{"formula": "amorphous ZrO2 on an amorphous Al2O3 substrate", "case": "O vacancy (charge 0; 0.5 Å into the amorphous Al2O3 from the interface; nearest its centre are Al at 1.6 Å, Zr at 1.8 Å and O at 2.2 Å) in a stack", "xc": "PBEsol on HSE06 geometries", "remark": "atoms' shifts narrowly missed their lab check; one small model of the interface", "initial-state O 1s binding energy shift due to the defect, for a single atom 2.8 Å from the defect centre [eV]": 0.04, "initial-state O 1s binding energy shift due to the defect, for a single atom 3.0 Å from the defect centre [eV]": -0.17, "initial-state O 1s binding energy shift due to the defect, for a single atom 3.1 Å from the defect centre [eV]": 0.06, "defect-induced initial-state O 1s binding-energy shift for one atom 3.2 Å from the defect center (lower-valued of 2 site types at that distance) [eV]": -0.03, "initial-state contribution to the defect-induced O 1s binding-energy shift ΔEB of an individual atom 3.2 Å from the defect center (algebraically higher of 2 distinct shifts at that distance) [eV]": 0.14, "initial-state O 1s binding energy shift due to the defect, for a single atom 3.3 Å from the defect centre [eV]": -0.24}
{"formula": "a-InZnO (In:Zn = 1:3)", "case": "O atom (bonded to 1 In and 3 Zn at 1.97 to 2.24 Å), sample 6, generated by quenching, no defect introduced", "xc": "HSE06 on r2SCAN geometries", "remark": "such values missed their lab check; a learned potential made the glass", "¹⁷O quadrupolar coupling constant C_Q [MHz]": -2.37}
{"formula": "amorphous indium gallium zinc oxide with an atomic ratio of In:Ga:Zn = 1:2:1", "case": "O atom (neighbours Ga at 1.92 Å (which has 4 O), Ga at 1.94 Å (4 O), In at 2.34 Å (5 O), In at 2.38 Å (6 O); 3.14 Å from the defect) at an O vacancy with two H 2.4 and 2.7 Å away (charge +1; as H2; the missing O was bonded to 1 In, 1 Ga and 1 Zn; the metals nearest to the vacant site are Ga at 2.0 Å, Zn at 2.0 Å, In at 2.9 Å, Ga at 3.1 Å and Ga at 3.2 Å)", "xc": "LAK on r2SCAN geometries", "remark": "not checked against measurements; a learned potential made the glass; this form is never the stable one in HSE06", "Fermi contact coupling A_iso of ¹⁷O [MHz]": -31.6, "oxygen-17 principal hyperfine parameter A of smallest magnitude [MHz]": -22.4, "oxygen-17 principal hyperfine parameter A of intermediate magnitude [MHz]": -22.6, "principal ¹⁷O hyperfine coupling constant of largest magnitude [MHz]": -49.7}
{"formula": "Ga2O3 in the amorphous phase", "case": "O atom (bonded to 3 Ga at 1.81 to 2.16 Å), sample 7, generated by quenching, no defect introduced", "xc": "r2SCAN", "remark": "such values missed their lab check; a learned potential made the glass", "¹⁷O quadrupolar coupling constant C_Q [MHz]": 5.68, "asymmetry parameter η of the electric field gradient tensor": 0.20}